Calculated properties

MgReS4 (Cmmm) / PBEsol+SOC / density of states N(E) averaged over approximately EF ± 0.2 eV 0.626 states/eV per atom / highest spin magnetic moment among all atomic sites 0.576 μB / largest single-atom μ_orb (magnitude) 0.069 μB
CIN (#160) / DFT-LDA / V/N 23 Å³ per atom
VPtGa (#63) / HSE06 hybrid DFT / V/N 15 Å³ per atom
AgCuCdSiS4 (#82) / MACE-MPA-0 (machine-learned potential) / formation energy from the elements -0.5 eV per atom
NaLi2Rh3S6 (#148), +1.6% uniaxial strain along [0001], other dimensions held / mTASK / calculated smallest direct gap 1.701 eV
AgPS (#62) / HSE06 hybrid DFT / V/N 21 Å³ per atom
Ca2NbIrO6 (#225) / r2SCAN meta-GGA / polycrystalline Poisson's ratio ν (Hill average) 0.390
Mn2W5 (#12) / MACE-MPA-0 (machine-learned potential) / formation energy from the elements 0.1 eV per atom